Calculated properties

HSE06 predicts that AlLiRb2F6 (P-3m1) has a cell volume per atom of 15.2 Å³ per atom.

WC predicts that Ag2Sr2AsPO8 (Amm2) has a cell volume per atom of 14.4 Å³ per atom.

PBEsol+U gives VZnAgS4 (I-4) a cell volume per atom of 21.9 Å³ per atom.

MACE-MPA-0+D3(BJ) (machine-learned potential) gives NiMg3O4 (Pm-3m) (uniaxial [110] strain of -3%) a cell volume per atom of 9.2 Å³ per atom.